Calculated properties

hybrid DFT (HSE06) predicts that a B_P center in ordered InAs0.25P0.75 (space group P-43m) (ordered alloy) has a highest stable charge state of 0.00 e and a lowest value of q among the stable charge states of -2 e.
hybrid DFT (HSE06) gives H on O's site in HfO2 (space group Pca21) (on the 4a site with 4 Hf + 3 O neighbours at a mean 2.33 Å) (remark: the carriers may be the host's own; a further charge may be stable; this method missed its lab check) a highest stable charge state of 1 e and a lowest value of q among the stable charge states of -1 e.
r2SCAN+rVV10 with HSE06 band edges gives a Pb_In center in zinc-blende InAs (space group F-43m) (remark: this method missed its lab check) a highest stable charge state of 1 e and a lowest value of q among the stable charge states of 0.00 e.
hybrid DFT (HSE06) predicts that a Na_i center in cuprite (Cu2O) (remark: a lower state may be missing; the carriers may be the host's own; a further charge may be stable; this method missed its lab check) has a highest stable charge state of 1 e and a lowest value of q among the stable charge states of 0.00 e.
hybrid DFT (HSE06) predicts that interstitial Si in wurtzite BeO (space group P63mc) (remark: a lower state may be missing; this method missed its lab check) has a highest stable charge state of 4 e and a lowest value of q among the stable charge states of -4 e.
r2SCAN+rVV10 with HSE06 band edges predicts that a Sb_Mo center in 2H-MoSe2 (remark: a charge may not be stable; this method missed its lab check) has a highest stable charge state of 1 e and a lowest value of q among the stable charge states of -2 e.
r2SCAN+rVV10 with HSE06 band edges gives Ti on In's site in zinc-blende InSb (space group F-43m) (remark: this method missed its lab check) a highest stable charge state of 1 e and a lowest value of q among the stable charge states of 0.00 e.
hybrid DFT (HSE06) predicts that P on Te's site in trigonal Te (space group P3121) (remark: this method missed its lab check) has a highest stable charge state of 0.00 e and a lowest value of q among the stable charge states of -1 e.
DD-RSH-CAM gives a Hf_In center in wurtzite InN (space group P6_3mc) (remark: a further charge may be stable; this method missed its lab check) a highest stable charge state of 1 e and a lowest value of q among the stable charge states of 0.00 e.
hybrid DFT (HSE06) gives a Fe_Si center in β-Si3N4 (remark: this method missed its lab check) a highest stable charge state of 0.00 e and a lowest value of q among the stable charge states of -2 e.
DD-RSH-CAM gives an As_i center in zinc-blende ZnSe (space group F-43m) (remark: a lower state may be missing; the guest may have taken a host atom's site; a further charge may be stable; this method missed its lab check) a highest stable charge state of 3 e.
DD-RSH-CAM predicts that a C_S center in 2H-WS2 (remark: a further charge may be stable) has a highest stable charge state of 0.00 e and a lowest value of q among the stable charge states of -1 e.